DFT results

| formula | space group | case | method | remark | result |
|---|---|---|---|---|---|
| tetragonal HfRu2Si2 | No. 139 | Ga dopant on a Si site, 1 of 10 replaced | r2SCAN meta-GGA | - | ΔE_sub 1.29 eV |
| monoclinic Ba8AuIn2 | No. 12 | (110) facet, 11.2 Å thick layer | HSE12s | - | computed band gap 0.00 eV |
| α-AgGaO2 | - | Hf dopant on a Ga site, 1 of 7 replaced | PET-OMat-S+D3(BJ) (machine-learned potential) | - | ΔE_sub -3.84 eV |
| hexagonal Hf2GeN | No. 194 | - | HSE06 hybrid DFT | - | density of electronic states g(E) within roughly 0.4 eV on either side of the Fermi level 0.318 states/eV per atom |
| triclinic Cd2SnSeS3 | No. 1 | - | r2SCAN meta-GGA | - | hole eff. mass (directional harmonic avg.) 0.432 mₑ; enthalpy of mixing ΔH_mix from the I-4 end members Cd2SnSe4 and Cd2SnS4 1.645 meV/atom |
| orthorhombic LaFeSi2 | No. 63 | (001) facet, 10.0 Å thick layer | SCAN+rVV10 | - | net magnetization 0.44 μB/atom |
| cubic LaYCu2 | No. 225 | Ni dopant on a Cu site, 1 of 16 replaced | r2SCAN meta-GGA | - | density of electronic states g(E) within roughly 0.4 eV on either side of the Fermi level 0.751 states/eV per atom |
| cubic Nb3Al2C | No. 213 | (001) facet, 8.8 Å thick layer | DFT-LDA | - | workfunction 4.19 eV |
| cubic Cs2IrF6 | No. 225 | neutral F self-interstitial, calculated in a cell of 36 atoms | HSE06 hybrid DFT | - | density of electronic states g(E) within roughly 0.4 eV on either side of the Fermi level 0.230 states/eV per atom; degree of spin polarisation around EF -85.86 %; net μ_spin per cell 5 μB; maximum local spin moment 0.720 μB |
| hexagonal Sr2RuGa3 | No. 194 | - | PET-OMAD-S (machine-learned potential) | - | minimum optical phonon frequency ω_min at the Γ point (imaginary modes negative) 72.76 cm^-1 |
| orthorhombic Cd3Se2Te | No. 44 | (100) facet, 13.2 Å thick layer | HSE06 hybrid DFT | - | surface energy per unit area 0.27 J m⁻² |
| orthorhombic MgLa2Zn3Al4 | No. 21 | Hg dopant on an Al site (site 1 of 3), 1 of 12 replaced | r2SCAN+SOC | doubtful: it includes the strain energy of another functional's geometry | ΔE_sub 0.15 eV |
| monoclinic SrLaCuSe3 | No. 11 | (010) facet, 4.1 Å thick layer | SG4 | - | ionization potential (IP) 4.76 eV |
| hexagonal Ti2CoGa3 | No. 194 | (10-10) facet, 13.0 Å thick layer | r2SCAN+rVV10 | - | workfunction 4.08 eV |
| monoclinic Sn3GeSi12 | No. 8 | - | r2SCAN meta-GGA | - | lattice constant a 13.27 angstrom; lattice constant b 3.984 angstrom; cell length c 13.91 angstrom |
| orthorhombic Pb3CdS4 | No. 44 | - | r2SCAN+rVV10 | doubtful | effective mass of electrons 0.49 mₑ |